Calculated properties

BEEF-vdW on rescaled rev-vdW-DF2 geometries run on one O atom filling a single Ti vacancy 0.2 Å beneath the Si/Ti-terminated (0001) facet of Ti5Si3, O shifts off the site during geometry optimization (remark: the same calculation in rev-vdW-DF2 missed its lab check on pure metals) finished: substitution energy (O taken from gaseous H2O minus H2, Ti returned to solid Ti) = -1.29 eV
rev-vdW-DF2 run on single W_Si defect 0.5 Å beneath the Si-terminated t-MoSi2(112) surface (remark: this method missed its lab check on pure metals; metastable, as a structure with a displaced host atom lies lower) finished: substitution energy (W taken from solid W, Si returned to solid Si) = 2.45 eV, segregation energy (from the like site 4.4 Å deep, negative if this site is favored) = -0.02 eV
PBEsol on r2SCAN geometries run on Ir on Zr's site in amorphous ZrB2, mean over sites (remark: not checked against measurements; a learned potential made the glass) finished: substitution energy (against bulk Ir and bulk Zr) = 1.57 eV
r2SCAN+rVV10 on rescaled rev-vdW-DF2 geometries run on Hf-doped Cu(100) (one substitutional dopant, site 3.6 Å below the surface) (remark: the same calculation in rev-vdW-DF2 missed its lab check on pure metals) finished: substitution energy (Hf taken from solid Hf, Cu returned to solid Cu) = 0.39 eV, segregation energy (from the like site 5.4 Å deep, negative if this site is favored) = 0.10 eV
BEEF-vdW on rescaled rev-vdW-DF2 geometries run on C54-TiSi2(111) slab with one Mg atom substituted at the Ti site 1.8 Å below its Si-terminated surface, c > b > a cell setting (remark: the same calculation in rev-vdW-DF2 missed its lab check on pure metals; the clean surface is partly reconstructed) finished: substitution energy (Mg taken from solid Mg, Ti returned to solid Ti) = 1.96 eV, segregation energy (from the like site 4.7 Å deep, negative if this site is favored) = -0.89 eV
r2SCAN+rVV10 on rescaled rev-vdW-DF2 geometries run on Ge in place of one Rh atom in the top plane of the Rh(100) surface (remark: the same calculation in rev-vdW-DF2 missed its lab check on pure metals) finished: substitution energy (Ge taken from solid Ge, Rh returned to solid Rh) = -1.80 eV, segregation energy (from the like site 3.7 Å deep, negative if this site is favored) = -1.12 eV
BEEF-vdW on rescaled rev-vdW-DF2 geometries run on single Sb_Al defect 4.0 Å beneath the Al-terminated Al3Ti(110) surface (remark: the same calculation in rev-vdW-DF2 missed its lab check on pure metals) finished: substitution energy (Sb taken from gaseous SbH3 minus 3/2 H2, Al returned to solid Al) = -0.67 eV
BEEF-vdW on rescaled rev-vdW-DF2 geometries run on Cl-doped Mo(111) (one substitutional dopant, site 0.7 Å below the surface), Cl shifts off the site during geometry optimization (remark: the same calculation in rev-vdW-DF2 missed its lab check on pure metals) finished: substitution energy (Cl taken from gaseous HCl minus ½ H2, Mo returned to solid Mo) = -0.75 eV, segregation energy (from the like site 5.2 Å deep, negative if this site is favored) = -5.05 eV
rev-vdW-DF2 run on Ni in place of one Co atom in the top plane of the ferromagnetic Co(0001) surface (remark: this method missed its lab check on pure metals) finished: substitution energy (Ni taken from ferromagnetic solid Ni, Co returned to ferromagnetic solid Co) = -0.14 eV, segregation energy (from the like site 4.0 Å deep, negative if this site is favored) = -0.09 eV
RPBE on r2SCAN geometries run on amorphous Ta36Si14N50 with one Ta atom replaced by Mo, average over sites (remark: not checked against measurements; a learned potential made the glass; only 1 site gave a value) finished: substitution energy (against bulk Mo and bulk Ta) = 0.63 eV
BEEF-vdW on rescaled rev-vdW-DF2 geometries run on S_Si in NbSi2(10-12) (Si-terminated, top-plane site) (remark: the same calculation in rev-vdW-DF2 missed its lab check on pure metals) finished: substitution energy (S taken from gaseous H2S minus H2, Si returned to solid Si) = -1.21 eV, segregation energy (from the like site 4.1 Å deep, negative if this site is favored) = -1.79 eV
BEEF-vdW on rescaled rev-vdW-DF2 geometries run on substitutional Br at the Al site 2.7 Å below the Al-terminated γ-TiAl(110) surface, (hkl) based on the 4-atom cell (remark: the same calculation in rev-vdW-DF2 missed its lab check on pure metals) finished: substitution energy (Br taken from gaseous HBr minus ½ H2, Al returned to solid Al) = 2.79 eV, segregation energy (from the like site 5.5 Å deep, negative if this site is favored) = -0.03 eV
BEEF-vdW on rescaled rev-vdW-DF2 geometries run on one oxygen atom incorporated on the platinum sublattice of PtSi at 4.0 Å below the silicon-terminated (011) face, O relaxes to an off-site position, axes chosen so that b < a < c (remark: the same calculation in rev-vdW-DF2 missed its lab check on pure metals) finished: substitution energy (O taken from gaseous H2O minus H2, Pt returned to solid Pt) = 1.32 eV
BEEF-vdW on rescaled rev-vdW-DF2 geometries run on RuSi(110) (CsCl prototype, Ru/Si termination) with In on one Si site 2.1 Å deep (remark: the same calculation in rev-vdW-DF2 missed its lab check on pure metals) finished: substitution energy (In taken from gaseous InH3 minus 3/2 H2, Si returned to solid Si) = 0.38 eV, segregation energy (from the like site 4.2 Å deep, negative if this site is favored) = 0.12 eV
BEEF-vdW on rescaled rev-vdW-DF2 geometries run on one O atom filling a single Ti vacancy 0.4 Å beneath the Si/Ti-terminated (210) facet of TiSi, axes b < c < a, O relaxes off the site (remark: the same calculation in rev-vdW-DF2 missed its lab check on pure metals; metastable, as the impurity lies over 1 eV lower away from the site) finished: substitution energy (O taken from gaseous H2O minus H2, Ti returned to solid Ti) = 1.86 eV, segregation energy (from the like site 5.1 Å deep, negative if this site is favored) = -1.64 eV
r2SCAN+rVV10 on rescaled rev-vdW-DF2 geometries run on Ni in place of one Co atom 4.3 Å below the Co/Si-terminated CoSi(100) surface (remark: the same calculation in rev-vdW-DF2 missed its lab check on pure metals; the slab may have a lower magnetic state; the clean slab may be magnetic) finished: substitution energy (Ni taken from ferromagnetic solid Ni, Co returned to ferromagnetic solid Co) = -0.10 eV
RPBE on rescaled rev-vdW-DF2 geometries run on Si-terminated MnP-type RhSi(011) with Zn substituted for one Rh atom 3.3 Å below the surface, shortest axis b, longest axis c (remark: the same calculation in rev-vdW-DF2 missed its lab check on pure metals) finished: substitution energy (Zn taken from solid Zn, Rh returned to solid Rh) = 1.85 eV
BEEF-vdW on rescaled rev-vdW-DF2 geometries run on C-doped Pd(100) (one substitutional dopant, site 1.9 Å below the surface), C shifts off the site during geometry optimization (remark: the same calculation in rev-vdW-DF2 missed its lab check on pure metals; metastable, as a structure with a displaced host atom lies lower) finished: substitution energy (C taken from gaseous CH4 minus 2 H2, Pd returned to solid Pd) = 2.28 eV, segregation energy (from the like site 3.9 Å deep, negative if this site is favored) = -0.18 eV
rev-vdW-DF2 run on Sc in place of one Al atom in the top plane of the Al/Sc-terminated Al3Sc(111) surface (remark: this method missed its lab check on pure metals) finished: substitution energy (Sc taken from solid Sc, Al returned to solid Al) = 0.32 eV, segregation energy (from the like site 4.9 Å deep, negative if this site is favored) = -0.43 eV
rev-vdW-DF2 run on I in place of one Al atom 4.2 Å below the Al/Ni-terminated NiAl(110) surface (remark: this method missed its lab check on pure metals) finished: substitution energy (I taken from gaseous HI minus ½ H2, Al returned to solid Al) = 4.39 eV
BEEF-vdW on rescaled rev-vdW-DF2 geometries run on single Si_Al defect 5.3 Å beneath the Al-terminated Al3Ta(110) surface (remark: the same calculation in rev-vdW-DF2 missed its lab check on pure metals) finished: substitution energy (Si taken from solid Si, Al returned to solid Al) = 0.28 eV
BEEF-vdW on rescaled rev-vdW-DF2 geometries run on Hf-doped Ta(110) (one substitutional dopant, site 4.6 Å below the surface) (remark: the same calculation in rev-vdW-DF2 missed its lab check on pure metals) finished: substitution energy (Hf taken from solid Hf, Ta returned to solid Ta) = 0.40 eV
RPBE on rescaled rev-vdW-DF2 geometries run on P-doped Nb(110) (one substitutional dopant, site 4.6 Å below the surface) (remark: the same calculation in rev-vdW-DF2 missed its lab check on pure metals) finished: substitution energy (P taken from gaseous PH3 minus 3/2 H2, Nb returned to solid Nb) = -0.90 eV
BEEF-vdW on rescaled rev-vdW-DF2 geometries run on single O_Al defect 2.8 Å beneath the Al-terminated RuAl(100) surface, O shifts off the site during geometry optimization (remark: the same calculation in rev-vdW-DF2 missed its lab check on pure metals) finished: substitution energy (O taken from gaseous H2O minus H2, Al returned to solid Al) = 4.72 eV, segregation energy (from the like site 5.8 Å deep, negative if this site is favored) = -0.23 eV
RPBE on rescaled rev-vdW-DF2 geometries run on Cl-doped W(100) (one substitutional dopant, site 3.1 Å below the surface) (remark: the same calculation in rev-vdW-DF2 missed its lab check on pure metals) finished: substitution energy (Cl taken from gaseous HCl minus ½ H2, W returned to solid W) = 5.38 eV, segregation energy (from the like site 4.6 Å deep, negative if this site is favored) = -0.48 eV
PBEsol on r2SCAN geometries run on amorphous Ni50Zr50 with one Zr atom replaced by Al, average over sites (remark: not checked against measurements; a learned potential made the glass; only 2 sites gave a value) finished: substitution energy (against bulk Al and bulk Zr) = -0.62 eV
rev-vdW-DF2 run on P substituting for one Ni atom 4.0 Å beneath the (111) surface of ferromagnetic Ni (remark: this method missed its lab check on pure metals) finished: substitution energy (P taken from gaseous PH3 minus 3/2 H2, Ni returned to ferromagnetic solid Ni) = -1.27 eV
BEEF-vdW on rescaled rev-vdW-DF2 geometries run on substitutional Mo atom in the top layer of Ru(0001) (remark: the same calculation in rev-vdW-DF2 missed its lab check on pure metals) finished: substitution energy (Mo taken from solid Mo, Ru returned to solid Ru) = -0.23 eV, segregation energy (from the like site 4.2 Å deep, negative if this site is favored) = -0.01 eV
r2SCAN+rVV10 on rescaled rev-vdW-DF2 geometries run on Zn_Ni defect 0.1 Å beneath the Ni/Si-terminated (010) surface of NiSi, Zn relaxes to an off-site position, axes chosen so that b < a < c (remark: the same calculation in rev-vdW-DF2 missed its lab check on pure metals) finished: substitution energy (Zn taken from solid Zn, Ni returned to ferromagnetic solid Ni) = 0.53 eV, segregation energy (from the like site 5.0 Å deep, negative if this site is favored) = -1.60 eV
RPBE on rescaled rev-vdW-DF2 geometries run on single Ti-for-Al substitution in the surface plane of RhAl(110) with mixed Al/Rh termination (remark: the same calculation in rev-vdW-DF2 missed its lab check on pure metals) finished: substitution energy (Ti taken from solid Ti, Al returned to solid Al) = 0.47 eV, segregation energy (from the like site 4.3 Å deep, negative if this site is favored) = 0.10 eV
r2SCAN+rVV10 on rescaled rev-vdW-DF2 geometries run on Cu in place of one Al atom 2.3 Å below the Al-terminated θ-CuAl2(001) surface (remark: the same calculation in rev-vdW-DF2 missed its lab check on pure metals) finished: substitution energy (Cu taken from solid Cu, Al returned to solid Al) = 0.29 eV, segregation energy (from the like site 4.7 Å deep, negative if this site is favored) = -0.05 eV
rev-vdW-DF2 run on single Ti_Si defect 4.6 Å beneath the Si-terminated NiSi2(111) surface (remark: this method missed its lab check on pure metals) finished: substitution energy (Ti taken from solid Ti, Si returned to solid Si) = -0.57 eV